Simulation summary

Within r²SCAN, Ga on Si's site near the interface of Si3N4 on the polar faces of Al0.25Ga0.75N (2.8 Å into the amorphous Si3N4 from interface 2, the N face, (000-1), of Al0.25Ga0.75N against Si3N4, at a site bonded to 4 N) (remark: one site in one model; shallow levels aren't counted) is found to have a stable charge with the Fermi level at the VBM of Al0.25Ga0.75N of 1 e and a stable charge with the Fermi level at the CBM of Al0.25Ga0.75N of -1 e.
Within transition-state theory on PBEsol with r2SCAN+rVV10's prefactor, a single Au adatom on Cu(110) with both in-plane lattice constants reduced by 3% (remark: not checked against measurements) is found to have a rate per path of hopping in the second easiest direction (25 °C) of 1.5e-05 s⁻¹, a rate per path of hopping in the second easiest direction (100 °C) of 0.044 s⁻¹, a rate per path of hopping in the second easiest direction (250 °C) of 370 s⁻¹ and a rate per path of hopping in the second easiest direction (400 °C) of 57000 s⁻¹.